a collision-limit estimate on PBE0-D3(BJ) run on gas-phase reaction Ru(dmpd)2 → Ru(dmpd) + dmpd, dmpd: 2,4-dimethylpentadienyl (remark: not checked against measurements) finished: upper-limit estimate of log10(k∞ / s⁻¹) at T = 200 °C = -26.9, upper-limit estimate of log10(k∞ / s⁻¹) at T = 300 °C = -18.3, upper-limit estimate of log10(k∞ / s⁻¹) at T = 400 °C = -12.3
a collision-limit estimate on ωB97M-V//PBE0-D3(BJ) run on the gas-phase reaction ZnCl2(PH3) → ZnCl2 + PH3 (remark: not checked against measurements) finished: upper-limit estimate of log10(k∞ / s⁻¹) at T = 200 °C = 11.4, upper-limit estimate of log10(k∞ / s⁻¹) at T = 300 °C = 12.1, upper-limit estimate of log10(k∞ / s⁻¹) at T = 400 °C = 12.6
a collision-limit estimate on ωB97M-V//PBE0-D3(BJ) run on gas-phase reaction Ca(tfac)2 → Ca(tfac) + tfac, tfac: trifluoroacetylacetonato (remark: not checked against measurements) finished: upper-limit estimate of log10(k∞ / s⁻¹) at T = 200 °C = -38.9, upper-limit estimate of log10(k∞ / s⁻¹) at T = 300 °C = -28.5, upper-limit estimate of log10(k∞ / s⁻¹) at T = 400 °C = -21.2
a collision-limit estimate on ωB97M-V//PBE0-D3(BJ) run on gas-phase reaction BiMe2(SiH3) → BiMe2 + SiH3 (remark: not checked against measurements) finished: upper-limit estimate of log10(k∞ / s⁻¹) at T = 200 °C = -6.3, upper-limit estimate of log10(k∞ / s⁻¹) at T = 300 °C = -2.1, upper-limit estimate of log10(k∞ / s⁻¹) at T = 400 °C = 0.8
a collision-limit estimate on ωB97M-V//PBE0-D3(BJ) run on gas-phase reaction MgCp(NH2) → MgCp + NH2 (remark: not checked against measurements) finished: upper-limit estimate of log10(k∞ / s⁻¹) at T = 200 °C = -23.3, upper-limit estimate of log10(k∞ / s⁻¹) at T = 300 °C = -16.4, upper-limit estimate of log10(k∞ / s⁻¹) at T = 400 °C = -11.5
a collision-limit estimate on CCSD(T)//PBE0-D3(BJ) run on gas-phase reaction Si(OMe)3(acac) → Si(OMe)3 + acac, acac: acetylacetonato (remark: not checked against measurements) finished: upper-limit estimate of log10(k∞ / s⁻¹) at T = 200 °C = -25.5, upper-limit estimate of log10(k∞ / s⁻¹) at T = 300 °C = -17.3, upper-limit estimate of log10(k∞ / s⁻¹) at T = 400 °C = -11.6
a collision-limit estimate on CCSD(T)//PBE0-D3(BJ) run on the gas-phase reaction HfH(NMe2)3 → HfH(NMe2)2 + NMe2 (remark: not checked against measurements) finished: upper-limit estimate of log10(k∞ / s⁻¹) at T = 200 °C = -26.2, upper-limit estimate of log10(k∞ / s⁻¹) at T = 300 °C = -18.2, upper-limit estimate of log10(k∞ / s⁻¹) at T = 400 °C = -12.5
a collision-limit estimate on ωB97M(2)//PBE0-D3(BJ) run on gas-phase reaction Hf(NMe2)(OH)3 → Hf(OH)3 + NMe2 (remark: not checked against measurements) finished: upper-limit estimate of log10(k∞ / s⁻¹) at T = 200 °C = -23.3, upper-limit estimate of log10(k∞ / s⁻¹) at T = 300 °C = -16.0, upper-limit estimate of log10(k∞ / s⁻¹) at T = 400 °C = -10.9
a collision-limit estimate on ωB97M(2)//PBE0-D3(BJ) run on the gas-phase reaction InCl2I → InClI + Cl (remark: not checked against measurements) finished: upper-limit estimate of log10(k∞ / s⁻¹) at T = 200 °C = -22.3, upper-limit estimate of log10(k∞ / s⁻¹) at T = 300 °C = -15.4, upper-limit estimate of log10(k∞ / s⁻¹) at T = 400 °C = -10.5
a collision-limit estimate on ωB97M(2)//PBE0-D3(BJ) run on gas-phase reaction AlCl2(NHtBu) → AlCl2 + NHtBu (remark: not checked against measurements) finished: upper-limit estimate of log10(k∞ / s⁻¹) at T = 200 °C = -26.7, upper-limit estimate of log10(k∞ / s⁻¹) at T = 300 °C = -18.5, upper-limit estimate of log10(k∞ / s⁻¹) at T = 400 °C = -12.8
a collision-limit estimate on ωB97M(2)//PBE0-D3(BJ) run on gas-phase reaction SMe2 → SMe + Me (remark: not checked against measurements) finished: upper-limit estimate of log10(k∞ / s⁻¹) at T = 200 °C = -15.8, upper-limit estimate of log10(k∞ / s⁻¹) at T = 300 °C = -9.9, upper-limit estimate of log10(k∞ / s⁻¹) at T = 400 °C = -5.7
a collision-limit estimate on r2SCAN-D4//PBE0-D3(BJ) run on gas-phase reaction CuCp(thf) → CuCp + THF, thf: tetrahydrofuran (remark: not checked against measurements) finished: upper-limit estimate of log10(k∞ / s⁻¹) at T = 200 °C = 3.7, upper-limit estimate of log10(k∞ / s⁻¹) at T = 300 °C = 6.2, upper-limit estimate of log10(k∞ / s⁻¹) at T = 400 °C = 8.0
a collision-limit estimate on ωB97M-V//PBE0-D3(BJ) run on the gas-phase reaction In(OH)2 → In(OH) + OH (remark: not checked against measurements) finished: upper-limit estimate of log10(k∞ / s⁻¹) at T = 200 °C = -2.1, upper-limit estimate of log10(k∞ / s⁻¹) at T = 300 °C = 1.2, upper-limit estimate of log10(k∞ / s⁻¹) at T = 400 °C = 3.5
a collision-limit estimate on PBE0-D3(BJ) run on gas-phase reaction BHCl2 → BHCl + Cl (remark: not checked against measurements) finished: upper-limit estimate of log10(k∞ / s⁻¹) at T = 200 °C = -38.6, upper-limit estimate of log10(k∞ / s⁻¹) at T = 300 °C = -28.9, upper-limit estimate of log10(k∞ / s⁻¹) at T = 400 °C = -22.1
a collision-limit estimate on ωB97M-V//PBE0-D3(BJ) run on gas-phase reaction AlMe2I → AlMeI + Me (remark: not checked against measurements) finished: upper-limit estimate of log10(k∞ / s⁻¹) at T = 200 °C = -20.6, upper-limit estimate of log10(k∞ / s⁻¹) at T = 300 °C = -13.9, upper-limit estimate of log10(k∞ / s⁻¹) at T = 400 °C = -9.2
a collision-limit estimate on r2SCAN-D4//PBE0-D3(BJ) run on gas-phase reaction Nb(iPr)F4 → NbF4 + iPr (remark: not checked against measurements) finished: upper-limit estimate of log10(k∞ / s⁻¹) at T = 200 °C = -3.0, upper-limit estimate of log10(k∞ / s⁻¹) at T = 300 °C = 0.9, upper-limit estimate of log10(k∞ / s⁻¹) at T = 400 °C = 3.7
a collision-limit estimate on r2SCAN-D4//PBE0-D3(BJ) run on gas-phase reaction Sn(allyl)Cl3 → SnCl3 + allyl (remark: not checked against measurements) finished: upper-limit estimate of log10(k∞ / s⁻¹) at T = 200 °C = -1.8, upper-limit estimate of log10(k∞ / s⁻¹) at T = 300 °C = 1.8, upper-limit estimate of log10(k∞ / s⁻¹) at T = 400 °C = 4.3
a collision-limit estimate on r2SCAN-D4//PBE0-D3(BJ) run on the gas-phase reaction [Zr(OH)4]2 → 2 Zr(OH)4 (remark: not checked against measurements) finished: upper-limit estimate of log10(k∞ / s⁻¹) at T = 200 °C = 6.7, upper-limit estimate of log10(k∞ / s⁻¹) at T = 300 °C = 9.3, upper-limit estimate of log10(k∞ / s⁻¹) at T = 400 °C = 11.2
a collision-limit estimate on r2SCAN-D4//PBE0-D3(BJ) run on gas-phase reaction SnMe2 → SnMe + Me (remark: not checked against measurements; spin-orbit coupling is treated only roughly) finished: upper-limit estimate of log10(k∞ / s⁻¹) at T = 200 °C = -6.2, upper-limit estimate of log10(k∞ / s⁻¹) at T = 300 °C = -2.1, upper-limit estimate of log10(k∞ / s⁻¹) at T = 400 °C = 0.8
a collision-limit estimate on CCSD(T)//PBE0-D3(BJ) run on gas-phase reaction BH2(SMe) → BH2 + SMe (remark: not checked against measurements) finished: upper-limit estimate of log10(k∞ / s⁻¹) at T = 200 °C = -32.7, upper-limit estimate of log10(k∞ / s⁻¹) at T = 300 °C = -23.8, upper-limit estimate of log10(k∞ / s⁻¹) at T = 400 °C = -17.6
a collision-limit estimate on PBE0-D3(BJ) run on the gas-phase reaction Zr(NMe2)4(py) → Zr(NMe2)4 + pyridine, py: pyridine (remark: not checked against measurements; at the collision or kT/h limit) finished: upper-limit estimate of log10(k∞ / s⁻¹) at T = 200 °C = 13.0
a collision-limit estimate on CCSD(T)//PBE0-D3(BJ) run on gas-phase reaction BMe2(vinyl) → BMe2 + vinyl (remark: not checked against measurements) finished: upper-limit estimate of log10(k∞ / s⁻¹) at T = 200 °C = -32.8, upper-limit estimate of log10(k∞ / s⁻¹) at T = 300 °C = -23.6, upper-limit estimate of log10(k∞ / s⁻¹) at T = 400 °C = -17.2
a collision-limit estimate on ωB97M(2)//PBE0-D3(BJ) run on gas-phase reaction Co(MeCp)(cod) → Co(MeCp) + cod, cod: 1,5-cyclooctadiene (remark: not checked against measurements; far from the other functionals) finished: upper-limit estimate of log10(k∞ / s⁻¹) at T = 200 °C = -28.6, upper-limit estimate of log10(k∞ / s⁻¹) at T = 300 °C = -19.8, upper-limit estimate of log10(k∞ / s⁻¹) at T = 400 °C = -13.7
a collision-limit estimate on PBE0-D3(BJ) run on gas-phase reaction Ca(NH2)2 → Ca(NH2) + NH2 (remark: not checked against measurements) finished: upper-limit estimate of log10(k∞ / s⁻¹) at T = 200 °C = -16.8, upper-limit estimate of log10(k∞ / s⁻¹) at T = 300 °C = -11.0, upper-limit estimate of log10(k∞ / s⁻¹) at T = 400 °C = -6.9